First-principles data

InNOSr [#29] by hybrid DFT (HSE06) -> volume 18 Å³/atom
stillwellite-type BGeO5Pr [#144] by r2SCAN+rVV10 -> volume 12 Å³/atom
ordered ZrSn0.5Ge1.5 [#51] by DFT (r2SCAN) -> volume 19 Å³/atom
ilmenite-type O3TiZn by r2SCANh -> volume 10 Å³/atom